DFT-HSE06 gives N on O's site next to a vacancy of Sc in cubic Sc2O3 [Ia-3] (in its lowest form at each charge) (remark: its two charges lie on unlike sites or axes; it may have changed its form; not checked against measurements) a thermodynamic transition level +4/+2 above the valence band edge for -2% biaxial strain on (001), in the most stable defect orientation of 0.974 eV and a thermodynamic transition level +4/+2 above the valence band edge for +2% biaxial strain on (001), in the most stable defect orientation of 1.114 eV.